Calculated properties

When the gas-phase reaction HfCl4 + B(OH)(OSiH3)2 → Hf(OB(OSiH3)2)Cl3 + HCl (second reactant: a molecular model of boron's hydroxyl; surface modeled: silica) is calculated with ωB97X-D3(BJ) (remark: the new group bends back onto the metal, which a surface may not allow), the Hf-O distance (new bond, first product) is 2.00 angstrom, the Mayer's bond order for the new hafnium-oxygen bond in the first-listed product is 0.94 and the q_Hf (Hirshfeld, product 1) is 0.70 e. When the TS of the ligand exchange HfH(CH$_3$O)$_3$(g) + SiH$_4$(g) → HfH$_2$(CH$_3$O)$_2$(g) + SiH$_3$OCH$_3$(g) (singlet pathway) is calculated with ωB97X-D3(BJ), the breaking hafnium–oxygen bond distance is 2.13 angstrom, the Mayer bond order of the breaking Hf–O bond is 0.51, the breaking silicon–hydrogen bond distance is 1.64 angstrom, the Mayer bond order of the breaking Si–H bond is 0.58, the forming Hf–H bond length is 2.03 angstrom and the Mayer's bond order for the nascent hafnium-hydrogen bond is 0.33. When the TS of the ligand exchange HfH$_3$(CH$_3$O)(g) + SiH$_4$(g) → HfH$_4$(g) + SiH$_3$OCH$_3$(g) (singlet pathway) is calculated with ωB97X-D3(BJ), the breaking hafnium–oxygen bond distance is 2.07 angstrom, the Mayer bond order of the breaking Hf–O bond is 0.60, the breaking silicon–hydrogen bond distance is 1.64 angstrom, the Mayer bond order of the breaking Si–H bond is 0.55, the forming Hf–H bond length is 1.98 angstrom and the Mayer's bond order for the nascent hafnium-hydrogen bond is 0.39.